Calculated properties

According to r²SCAN, monoclinic Sr₂Al₂SiO₇ [P2₁] (evaluated at temperature T = 600 K) has a phonon frequency below which 50% of the heat is carried for a grain size of 100 nm of 68 cm⁻¹ and a phonon frequency below which 90% of the heat is carried for a grain size of 100 nm of 392 cm⁻¹.